At the AM05 level, monoclinic V3NbTa2AsP5 in Cm (remark: doubtful: it includes the strain energy of another functional's geometry) shows a Ta2Nb4AsP5–Ta2V4AsP5 mixing energy (Cm endmembers as reference) of 3.489 meV atom⁻¹.